First-principles data

With r²SCAN+rVV10 on r²SCAN geometries, we obtain for brittle cleavage along a (100) sheet of Si solutes occupying Ge lattice sites in germanium (Ge) (space group Fd-3m) (1.55 Si per nm² or 1 per 4 primitive cells of the plane, neutral cell, cut between atomic planes 1.42 Å apart) (remark: not checked against measurements) a change in rigid work of separation per Si atom relative to the pure crystal of 0.51 eV, a rigid-block cohesive strength estimated at the separation of maximum traction in r2SCAN of 25.3 GPa and a peak traction change Δσ_max/σ_max,0 relative to the pure crystal (estimated at the r²SCAN peak opening) of 3.9 %.